Calculated properties

Cu2O(100) with 5.6 bridging OH per 100 Å² (model for the native oxide on copper), reaction O-H* + Ru(tmm)(CO)3 → O-Ru(CO)3(tmm·H)* (Ru(tmm)(CO)3 = tricarbonyl(trimethylenemethane)ruthenium) at a full inhibitor layer of acetylacetone (enol) (bound by Hacac + OH* → C5H7O2* + H2O; 2.8 per nm²), less one molecule per cell,, 1.43 nm² cell
functional: r²SCAN+rVV10
remark: not checked against measurements
energy of the transition state with respect to the separated reactants: 0.50 eV
activation energy from the adsorbed state: 1.14 eV
transition-state destabilization by the inhibitor (positive if raised), inhibited minus uninhibited surface at their respective best sites: 0.31 eV
reaction energy with the products still adsorbed, referenced to the separated reactants: -0.19 eV

w-CoO(0001) with a bridging OH density of 5.7 × 10¹⁴ cm⁻² (Co native oxide model), reaction MoCl5 → MoCl4* + Cl* at a full inhibitor layer of acetylacetone (enol) (bound by Hacac + OH* → C5H7O2* + H2O; 2.8 per nm²), 1.40 nm² cell
functional: rev-vdW-DF2//r²SCAN+rVV10
remark: not checked against measurements; a higher saddle may lie on the way; from a constrained structure, not a true saddle; its electronic state is in doubt; this method nearly closes the oxide's gap
energy of the transition state with respect to the separated reactants: -2.02 eV
activation energy from the adsorbed state: 1.02 eV
transition-state destabilization by the inhibitor (positive if raised), inhibited minus uninhibited surface at their respective best sites: 1.71 eV

bare TiN(100) surface, reaction [C4H7O]* + Ru(PhEt)(Et-chd) → [C4H7O]Ru(PhEt)* + Et-chd (Ru(PhEt)(Et-chd) = (1-ethyl-1,4-cyclohexadiene)(ethylbenzene)ruthenium) at a full inhibitor layer of butanal (bound by butanal → C4H7O* + ½ H2; 5.6 per nm²), less one molecule per cell,, 1.78 nm² cell
functional: r²SCAN+rVV10
remark: not checked against measurements; from a constrained structure, not a true saddle; the true top may be higher
energy of the transition state with respect to the separated reactants: 2.10 eV
activation energy from the adsorbed state: 2.86 eV

hydroxylated monoclinic ZrO2(-111) with 4.5 bridging OH nm⁻², reaction MoCl5 → MoCl4* + Cl*, 1.33 nm² cell
functional: optB88-vdW//r²SCAN+rVV10
remark: r2SCAN+rVV10 missed its lab check on barriers; an unconfirmed saddle; other bonds change too; the saddle may be that of another motion
energy of the transition state with respect to the separated reactants: -2.73 eV

amorphous Si3N4 with 4.3 NH2 and 4.3 NH per nm², reaction N-H* + Ru(cymene)(chd) → N-Ru(cymene)(chd·H)* (Ru(cymene)(chd) = (1,3-cyclohexadiene)(p-cymene)ruthenium) at a full inhibitor layer of acetic acid (bound by AcOH + NH2* → C2H3O2* + NH3; 4.3 per nm²), less one molecule per cell,, 1.16 nm² cell
functional: HSE06-D3(BJ)//r²SCAN+rVV10
remark: not checked against measurements; a spectator ligand has slipped on or left its metal; an unconfirmed saddle; its edge-sharing tetrahedra may be unusually reactive; one patch of a glass that a learned potential made; the slab has a lower form
energy of the transition state with respect to the separated reactants: 1.50 eV
activation energy from the adsorbed state: 2.54 eV
transition-state destabilization by the inhibitor (positive if raised), inhibited minus uninhibited surface at their respective best sites: 0.86 eV

bare Ru(0001), reaction Hf(NMe2)4 → C8H23HfN4* + H* (by C-H scission; Hf(NMe2)4 = tetrakis(dimethylamido)hafnium) at a full inhibitor layer of bis(dimethylamino)dimethylsilane (bound by SiMe2(NMe2)2 → SiC6H17N2* + ½ H2; 1.9 per nm²), 1.57 nm² cell
functional: optB88-vdW//r²SCAN+rVV10
remark: not checked against measurements; the inhibitors move aside, over an unknown barrier
energy of the transition state with respect to the separated reactants: 0.54 eV
activation energy from the adsorbed state: 1.43 eV
transition-state destabilization by the inhibitor (positive if raised), inhibited minus uninhibited surface at their respective best sites: 3.27 eV
reaction energy with the products still adsorbed, referenced to the separated reactants: -0.11 eV

disordered RuO2 layer on Ru(0001), with 3.8 OH per nm² (a model of ruthenium's native oxide), reaction O-H* + Ru(tmm)(CO)3 → O-Ru(CO)3(tmm·H)* (Ru(tmm)(CO)3 = tricarbonyl(trimethylenemethane)ruthenium) at a full inhibitor layer of bis(dimethylamino)dimethylsilane (bound by SiMe2(NMe2)2 + H* → SiC4H12N* + C2H7N; 1.9 per nm²), less one molecule per cell,, 1.57 nm² cell
functional: rev-vdW-DF2//r²SCAN+rVV10
remark: not checked against measurements; from a constrained structure, not a true saddle; its electronic state is in doubt; one patch of a glass that a learned potential made; the true top may be higher
energy of the transition state with respect to the separated reactants: 0.23 eV
activation energy from the adsorbed state: 0.91 eV
transition-state destabilization by the inhibitor (positive if raised), inhibited minus uninhibited surface at their respective best sites: 0.13 eV

a-SiOCN containing 11 at.% H (Si40O40N18C10H14 cell), reaction Si-N + H2O → Si-OH + H-N of one molecule with one Si-N bond, at one 1.72 Å bond picked as typical, with the attacked Si bonded to 2 O and 2 N, and the leaving N to 3 Si at angles of 122° and 127° to the bond
functional: rev-vdW-DF2 on r²SCAN+rVV10 geometries
remark: barely checked against measurements; the glass is a bond-switching model; probably about 0.2 eV too low, to judge by coupled cluster on molecules; the attacked bond doesn't fully break
transition-state energy relative to the gas-phase molecule and pristine glass: 1.23 eV
Ea (from the molecule's lowest state next to the bond): 1.46 eV

amorphous SiO2, reaction Si-O + HF → Si-F + H-O of one molecule with one Si-O bond, at one 1.63 Å bond picked as typical, with the attacked Si bonded to 4 O, and the leaving O to 2 Si at an angle of 126° to the bond
functional: r²SCAN+rVV10
remark: barely checked against measurements; a learned potential made the glass; probably about 0.2 eV too low, to judge by coupled cluster on molecules; the highest of 2 saddles
transition-state energy relative to the gas-phase molecule and pristine glass: 0.94 eV
Ea (from the molecule's lowest state next to the bond): 1.42 eV

bare W(110), reaction Mo(C6H6)2 → C12H11Mo* + H* (by C-H scission) at a full inhibitor layer of aniline (bound by aniline → C6H6N* + ½ H2; 2.0 per nm²), 1.48 nm² cell
functional: rev-vdW-DF2//r²SCAN+rVV10
remark: not checked against measurements; a spectator ligand has slipped on or left its metal; a structure isn't fully relaxed; an unconfirmed saddle; other bonds change too
energy of the transition state with respect to the separated reactants: 0.62 eV
transition-state destabilization by the inhibitor (positive if raised), inhibited minus uninhibited surface at their respective best sites: 3.81 eV

bare monoclinic HfO2(-111), reaction Hf(NEtMe)4 → Hf(NEtMe)3* + NEtMe* (dissociative adsorption), 1.31 nm² cell
functional: rev-vdW-DF2//r²SCAN+rVV10
remark: r2SCAN+rVV10 missed its lab check on barriers; a higher saddle may lie on the way; a lower path may exist; crowded by its periodic images; the saddle covers only a later part of the step
ETS − E(separated reactants): -2.20 eV
activation energy for the back reaction: 0.51 eV

bare Mo(110), reaction Ru(tmm)(CO)3 → Ru(tmm)(CO)2* + CO* (Ru(tmm)(CO)3 = tricarbonyl(trimethylenemethane)ruthenium) at a full inhibitor layer of acetylacetone (enol) (bound by Hacac → C5H7O2* + ½ H2; 3.3 per nm²), less one molecule per cell,, 1.54 nm² cell
functional: rev-vdW-DF2//r²SCAN+rVV10
remark: not checked against measurements; the top may be a constrained point on the way into the layer
energy of the transition state with respect to the separated reactants: 0.40 eV
transition-state destabilization by the inhibitor (positive if raised), inhibited minus uninhibited surface at their respective best sites: 5.15 eV

a-TiO2 with a surface OH coverage of 4.1 per nm², reaction [C6H6N]* + MoO2Cl2 → Cl* + [C6H6N]MoO2Cl at a full inhibitor layer of aniline (bound by aniline + OH* → C6H6N* + H2O; 2.7 per nm²), 1.46 nm² cell
functional: rev-vdW-DF2//r²SCAN+rVV10
remark: not checked against measurements; an unconfirmed saddle; one patch of a glass that a learned potential made
energy of the transition state with respect to the separated reactants: -0.35 eV
activation energy from the adsorbed state: 0.84 eV

bare NiSi(010) surface, indexed in Pnma with b as the shortest axis, reaction HfCl4 → HfCl3* + Cl* at a full inhibitor layer of aniline (bound by aniline → C6H6N* + H*; 2.7 per nm²), less one molecule per cell,, 1.13 nm² cell
functional: r²SCAN+rVV10
remark: not checked against measurements; other bonds change too; the slab has a lower form
energy of the transition state with respect to the separated reactants: -1.19 eV
activation energy from the adsorbed state: 0.18 eV
transition-state destabilization by the inhibitor (positive if raised), inhibited minus uninhibited surface at their respective best sites: 0.54 eV
reaction energy with the products still adsorbed, referenced to the separated reactants: -1.20 eV

bare Cu(111), reaction Hf(NMe2)4 → Hf(NMe2)3* + NMe2* (Hf(NMe2)4 = tetrakis(dimethylamido)hafnium) at a full inhibitor layer of 1-octanethiol (bound by OctSH → C8H17S* + ½ H2; 6.1 per nm²), 1.48 nm² cell
functional: r²SCAN+rVV10
remark: not checked against measurements; a structure isn't fully relaxed; a surface atom is drawn up, over an unknown barrier; from a constrained structure, not a true saddle; its electronic state is in doubt
energy of the transition state with respect to the separated reactants: 3.67 eV
activation energy from the adsorbed state: 4.16 eV

OSG network (SiCOH) of composition Si30C10O55H30 with a third as many CH3 groups as silicon atoms, reaction Si-O + HCl → Si-Cl + H-O of one molecule with one Si-O bond, mean over 3 typical bonds
functional: r²SCAN+rVV10
remark: barely checked against measurements; the glass is a bond-switching model; probably about 0.2 eV too low, to judge by coupled cluster on molecules; at some sites a higher saddle may lie on the way
transition-state energy relative to the gas-phase molecule and pristine glass: 1.46 eV
Ea (from the molecule's lowest state next to the bond): 1.55 eV